DFT results

Q: What does r²SCAN+SOC give for InAl2P2N [P3m1]?
A: The conduction-band effective mass is 0.12 m0.

Task: estimate the r²SCANh result for ScInN<sub>2</sub> [R3m, rhombohedral] (+1.5% uniaxial strain parallel to [0001]).
Answer: computed minimum direct band gap 2.231 eV

Q: What does PET-MAD-S 1.6 (machine-learned potential) give for YNbSe<sub>4</sub> [C2/c, monoclinic] (-1% (010) biaxial strain)?
A: The volume per atom is 24.7 Å³ per atom.

Q: What does PBE0-1/3 give for Ba2RhNbO6 [Fm-3m]?
A: The computed band gap is 4.59 eV.

Q: What does PET-MAD-S 1.6 (machine-learned potential) give for Ti2Ru3Bi2 [R3m]?
A: The lowest q = 0 optical phonon frequency ν<sub>opt</sub> (minus sign if imaginary) is 87.06 cm^-1.

Q: What does PET-MAD-S 1.6 (machine-learned potential) give for MgSe [P4<sub>2</sub>/mnm, tetragonal] (+2.25% [001]/[110] shear strain)?
A: The κ<sub>l</sub>,avg (300 K) is 9.275 W/mK, the lattice thermal conductivity perpendicular to the c axis at 300 K is 8.215 W/mK, the c-axis κ<sub>lat</sub> at 300 K is 11.39 W/mK and the Tr(κ<sub>L</sub>)/3 at 300 K with zero isotopic mass variance is 9.706 W/mK.

Task: estimate the PET-OMAD-S (machine-learned potential) result for tetragonal Pt<sub>2</sub>Si (+2.4% (100) biaxial strain, out-of-plane dimension fixed).
Answer: lowest q = 0 optical phonon frequency ν<sub>opt</sub> (minus sign if imaginary) 139.2 cm^-1

Task: estimate the AM05 result for Au<sub>2</sub>CdGeS<sub>3</sub>Se [Cm, monoclinic] (remark: doubtful: it includes the strain energy of another functional's geometry).
Answer: formation enthalpy -0.16 eV atom⁻¹